Calculated properties

Calculations on In2Ga3N2Sb3 in R3m with r2SCAN yield a density of 5.913 g cm⁻³, an avg. NN distance rNN of 2.361 Å, a lattice parameter a of 4.000 Å, a cell length c of 50.58 Å and an average N-site bond length (4 nearest neighbors) of 2.281 Å.
Calculations on triclinic Al₇N₃Sb₂As₂ in P1 with HSE06 yield an optical absorption threshold at 10 per micron of 2.216 eV, a R(589 nm) of 34.44 %, an optical constant n at 589 nm of 3.815, an extinction coefficient at 589 nm of 0.306, an optical constant n at 193 nm of 1.867 and an extinction coefficient at 193 nm of 2.319.
With r2SCAN, we obtain for MgTa2O6 in Cmmm a density of 7.742 g cm⁻³, an avg. NN distance rNN of 1.951 Å, a lattice parameter a of 6.607 Å, a cell parameter along the b axis of 6.724 Å, a cell length c of 9.312 Å and an average Mg-site bond length (6 nearest neighbors) of 2.100 Å.
Calculations on Cr3SiP in Cmcm with PBEsol+DMFT yield a largest lasting magnetic moment of any d shell in the paramagnetic regime of 0.524 μ_B, a largest instantaneous d-shell magnetic moment of 2.029 μ_B and a mass enhancement m*/m of 1.417.
Calculations on tetragonal Ni₇SiAs₂ in I4/mmm with PBEsol yield a calculated E_gap of 0.0 eV.
With r2SCAN, we obtain for Zr4SnC2Se in P-6m2 an elastic modulus C33 of 273.0 GPa, an elastic modulus C44 of 107.3 GPa, a Poisson's ratio from the Hill-averaged bulk and shear moduli of 0.229, a polycrystalline P-wave velocity of 6.207 km s⁻¹, a transverse sound velocity vt of the polycrystalline aggregate of 3.682 km s⁻¹ and a ΘD (elastic) of 469.1 K.
Calculations on trigonal Ta₂TiSi₃C₆ in P3m1 with PET-OMat-S (machine-learned potential) yield an average volume per atom of 12 Å3/atom.
Calculations on tetragonal Cs₂SnCl₂At₂ in I4/mmm (1 GPa) with HSE06 yield a calculated Eg^dir of 1.959 eV and a hole eff. mass (directional harmonic avg.) of 0.281 m0.
With r2SCAN+D3(BJ), we obtain for orthorhombic C₃H₅Cl₅NNb in Pna2₁ a lowest ω_opt(Γ) (< 0 if imaginary) of 19.98 cm⁻¹.
Calculations on rhombohedral Mn₂Cl₂BrI in R3m (uniaxial [0001] strain of -0.5%) with r2SCAN+rVV10 yield an average transverse strain of 0.055 %.
Calculations on trigonal Co₆Pd₂SiGe₃ in P3m1 with PBEsol yield a net magnetic moment μ of 0.1 μ_B/atom.
Calculations on tetragonal CaAuAs in I4₁md with r2SCAN+D3(BJ) yield a DOS near EF (about ±0.2 eV) of 0.275 states/eV per atom.
Calculations on tetragonal VWMoMn in P4₂/mmc (uniaxial [001] strain of -0.5%) with r2SCAN yield a DOS near EF (about ±0.2 eV) of 0.367 states/eV per atom, an elastic strain energy of 0.491 meV/atom and an axial stress under uniaxial loading (tensile positive) of -2.157 GPa.
Calculations on tetragonal Na₃TaO₄ in I4̄2m with SCAN0 yield a calculated E_gap of 6.3 eV.
Calculations on rhombohedral ordered InSe₀.₅S₀.₅ in R3m with r2SCAN+D3(BJ) yield a me* of 0.15 m0.
With HSE06, we obtain for tetragonal ordered Ta₀.₅Nb₀.₅ in P4/mmm a DOS near EF (about ±0.4 eV) of 1.163 states/eV per atom.
With TM, we obtain for hexagonal Mg₆MnAs₂ in P6̄2m (uniaxial [0001] strain of +1.5%) a DOS near EF (about ±0.2 eV) of 0.524 states/eV per atom, a degree of spin polarisation around EF of -56.10 %, a maximum local spin moment of 3.627 μ_B, an elastic strain energy of 0.791 meV/atom and an axial stress under uniaxial loading (tensile positive) of 0.690 GPa.
With PET-OMat-S (machine-learned potential), we obtain for trigonal Ir₂CoPdSi₂ in P3m1 an average volume per atom of 13 Å3/atom.
Calculations on rhombohedral SbScO₃ in R3m with r2SCAN yield a me* of 0.61 m0.
With WC, we obtain for FeAuSb4 in P2/m (+1.5% biaxial strain in the (001) plane) a DOS near EF (about ±0.2 eV) of 0.606 states/eV per atom, an elastic strain energy of 5.676 meV/atom and an average in-plane stress (σxx + σyy)/2 (tensile > 0) of 2.509 GPa.
With r2SCAN, we obtain for monoclinic SnBiS in C2/m (1.5 GPa) a DOS near EF (about ±0.2 eV) of 0.210 states/eV per atom.
With MACE-MPA-0 (machine-learned potential), we obtain for triclinic ordered Sr₀.₂₅Ca₁.₇₅Ni in P1 (+3% equibiaxial strain in (100)) an elastic strain energy of 6.288 meV/atom and an average in-plane stress (σxx + σyy)/2 (tensile > 0) of 1.028 GPa.
With r2SCAN, we obtain for orthorhombic Fe₅Co₆In in Immm (biaxially strained by +1.6% in the (001) plane, cell otherwise fixed) a DOS near EF (about ±0.4 eV) of 0.260 states/eV per atom, a degree of spin polarisation around EF of 13.44 %, a maximum local spin moment of 3.129 μ_B, an elastic strain energy of 8.659 meV/atom and an average in-plane stress (σxx + σyy)/2 (tensile > 0) of 6.898 GPa.
Calculations on FeSb2O6 in P312 with MACE-MPA-0 (machine-learned potential) yield a relative energy vs. the P3̄1m ordering with 67% heteroatomic pairs of 60.59 meV/atom.